DFT results

With ωB97X-D3(BJ), we obtain for an intermediate in the insertion WF6(g) + SiHCl(g) → W(SiHClF)F5(g) (singlet, with both the old and the new bonds, off the path) a relative entropy at 298 K and 1 bar (vs. separated reactants) of -153.4 J/(mol K), a length of the additional W-H bond between the two reactants of 1.82 angstrom, a bond order (Mayer) of the additional W···H bonding interaction between the reactants of 0.54 and a Hirshfeld charge of the first reactant fragment of -0.08 e.
Calculations on the initial complex formed between Ta(CH3)3Cl2 and SiHCl in the gas phase en route to the insertion product Ta(SiHCl2)(CH3)3Cl (singlet) with ωB97X-D3(BJ) yield a relative entropy at 298 K and 1 bar (vs. separated reactants) of -176.0 J/(mol K), a length of the additional Ta-H bond between the two reactants of 1.97 angstrom, a bond order (Mayer) of the additional Ta···H bonding interaction between the reactants of 0.35 and a Hirshfeld charge of the first reactant fragment of 0.08 e.
With ωB97X-D3(BJ), we obtain for an oxidative-addition intermediate in the homogeneous gas reaction between NiCl2 and N2H4 that produces Ni(NH2)2Cl2 (triplet, with both the old and the new bonds) a relative entropy at 298 K and 1 bar (vs. separated reactants) of -140.4 J/(mol K), a Hirshfeld charge of the first reactant fragment of -0.42 e and a summed atomic spin populations Σρ_spin of the reactant 1 fragment of 1.83.
With ωB97X-D3(BJ), we obtain for the reactant complex of the gas-phase abstraction Cu(P(CH3)3)(acac) + Cl → Cu(P(CH2)(CH3)2)(acac) + HCl (doublet; acac: acetylacetonate) a relative entropy at 298 K and 1 bar (vs. separated reactants) of -130.0 J/(mol K), a length of the additional Cu-Cl bond between the two reactants of 2.23 angstrom, a bond order (Mayer) of the additional Cu···Cl bonding interaction between the reactants of 0.79, a Hirshfeld charge of the first reactant fragment of 0.42 e and a summed atomic spin populations Σρ_spin of the reactant 1 fragment of 0.87.
With ωB97X-D3(BJ), we obtain for the prereaction complex for the ligand exchange HfH3(CH3O)(g) + BH3(g) → HfH4(g) + BH2OCH3(g) (singlet) a relative entropy at 298 K and 1 bar (vs. separated reactants) of -142.0 J/(mol K), a length of the additional Hf-B bond between the two reactants of 2.31 angstrom, a bond order (Mayer) of the additional Hf···B bonding interaction between the reactants of 0.49, a length of the additional Hf-H bond between the two reactants of 2.15 angstrom, a bond order (Mayer) of the additional Hf···H bonding interaction between the reactants of 0.26 and a length of the additional H-B bond between the two reactants of 1.25 angstrom.
With ωB97X-D3(BJ), we obtain for an intermediate of the gas-phase ligand exchange Sc(Me-amd)Cp2 + SiH3N(CH3)2 → Sc(N(CH3)2)Cp2 + SiH3N(C(CH3)(NCH3))(CH3) (singlet, with both the old and the new bonds; Me-amd: N,N'-dimethylacetamidinate) a relative entropy at 298 K and 1 bar (vs. separated reactants) of -264.1 J/(mol K) and a Hirshfeld charge of the first reactant fragment of 0.09 e.
With ωB97X-D3(BJ), we obtain for the reactant complex of the gas-phase oxidative addition IrCp + CH3CH2I → Ir(C2H5)CpI (triplet) a relative entropy at 298 K and 1 bar (vs. separated reactants) of -165.2 J/(mol K), a Hirshfeld charge of the first reactant fragment of -0.21 e and a summed atomic spin populations Σρ_spin of the reactant 1 fragment of 1.83.
Calculations on the reactant complex of the gas-phase ligand exchange Cu(hfac)(cod) + AlH3 → CuH(cod) + AlH2(hfac) (singlet; cod: 1,5-cyclooctadiene, hfac: hexafluoroacetylacetonate) with ωB97X-D3(BJ) yield a relative entropy at 298 K and 1 bar (vs. separated reactants) of -155.7 J/(mol K), a length of the additional Cu-Al bond between the two reactants of 2.79 angstrom, a bond order (Mayer) of the additional Cu···Al bonding interaction between the reactants of 0.25, a length of the additional C-Al bond between the two reactants of 2.17 angstrom, a bond order (Mayer) of the additional C···Al bonding interaction between the reactants of 0.51 and a Hirshfeld charge of the first reactant fragment of 0.25 e.
With ωB97X-D3(BJ), we obtain for the pre-reaction complex of the gas-phase protonolysis AlH(CH3)2 + HN(CH3)2 → AlH(N(CH3)2)(CH3) + CH4 (singlet) a relative entropy at 298 K and 1 bar (vs. separated reactants) of -178.5 J/(mol K) and a Hirshfeld charge of the first reactant fragment of -0.33 e.